Substitutional Al on the Ge site (AlGe) in NbRhGe (#216) was studied in r²SCAN with HSE06 band edges, where its (−/0) defect level above the top of the valence band equals 0.01 eV and its (−/0) defect level below the bottom of the conduction band equals 1.34 eV.
Within HSE, C20H26MnN4O12S2(1-10) (#2) (terminated by H2O (out of CH2O) over 2 O (out of HO2), 2 H, H, 2 H (out of CH2), H (out of H2N), C3O (out of C4O), CS, MnC2H3N2O4 (out of MnC2H4N2O4) and CS, from the bulk band edges) is found to have an ionisation energy of 6.22 eV.